Computed values

According to r2SCAN+rVV10, a surface Ru atom (bonded to 9 Ru, and to N of the adsorbate; 0.4 Å above the adsorbate-free surface's top heavy atom) beside reacted NF3 (split into N (on Ru) and 3 × F (on Ru)) on bare Ru(0001) (coverage 0.99 per nm²) (remark: other products may be lower) has a shortest bond length Ru-Ru of 2.72 Å, a longest bond length Ru-Ru of 2.96 Å and a bond length Ru-N (to the adsorbate) of 1.62 Å.